| compound | symmetry | case | theory | remark | substitutional energy [eV] |
|---|---|---|---|---|---|
| VCo$_{3}$ | Pm-3m | substitutional Ru impurity at the vanadium site, 1 in 8 | PBEsol | - | 1.74 |
| Co2Ag2Cu3 | Cm | Pb substituting for Ag (next to 4 Ag, 5 Co and 3 Cu), 1 in 10 | BLYP | doubtful: it includes the strain energy of another functional's geometry | 0.89 |
| Na$_{4}$RuH$_{6}$ | R-3c | substitutional Fe impurity at the Ru site, 1 in 4 | PET-OMat-S (machine-learned potential) | - | 0.93 |
| Al$_{3}$PAs$_{2}$ | Pm | substitutional C impurity at the P site (site 1 of 2), 1 in 8 | LDA | doubtful: it includes the strain energy of another functional's geometry | 2.57 |
| zincblende gallium arsenide | - | substitutional Re impurity at the Ga site, 1 in 16 | PBEsol | - | 3.18 |
| LaPtAs | P-6m2 | Hf substituting for La, 1 in 12 | r2SCAN | - | 2.28 |
| tantalum disulfide | - | substitutional Br impurity at the S site in a sheet, 1 in 24 | PBEsol | doubtful | -0.11 |
| Nb3Rh | P4/mmm | W substituting for Nb (next to 8 Nb), 1 in 24 | SevenNet-0 (machine-learned potential) | - | -0.01 |
| NbPd$_{2}$Al | P4/mmm | substitutional Ge impurity at the Al site, 1 in 8 | r2SCAN | - | 1.53 |
| Sr$_{2}$ZnO$_{3}$ | Immm | substitutional S impurity at the O site (next to 1 Zn), 1 in 15 | PBEsol | - | 2.25 |
| Ag$_{3}$AuSe$_{2}$ | I4$_{1}$32 | substitutional Hg impurity at the Au site, 1 in 4 | TPSS | doubtful: it includes the strain energy of another functional's geometry | 0.41 |
| Y$_{6}$PtTe$_{3}$S$_{2}$ | C2/m | substitutional Se impurity at the Te site (site 1 of 2), 1 in 12 | PBEsol | - | -0.81 |
| Rh | Fm-3m | Si substituting for Rh, 1 in 27 | PBEsol | - | -1.51 |
| InSiS3 | P-31m | Al substituting for Si, 1 in 6 | r²SCAN+D3(BJ) | - | 0.29 |
| Ga4AlPSb4 | R3m | Zn substituting for Ga (site 3 of 4), 1 in 12 | HSE06 | - | 0.63 |
| 1T-niobium diselenide | - | substitutional Zn impurity at the Nb site, 1 in 9 | HSE06 | doubtful: it includes the strain energy of another functional's geometry | 2.32 |